* bare IrO2(110) surface, etch step *OH + *OH → *O + H2O(g) (H2O forming from OH and a neighbouring OH; once the site has reacted with 2 HCl), 1.20 nm² cell: rev-vdW-DF2//r2SCAN+rVV10 (remark: not checked against measurements; the initial surface may have a lower form) energy barrier 2.50 eV